DFT results

When the Ni16Nb6Ge3As4(112) surface (space group I4/mmm, #139) (non-spin-polarized) is calculated with r2SCAN, the specific surface energy is 1.88 J m-2.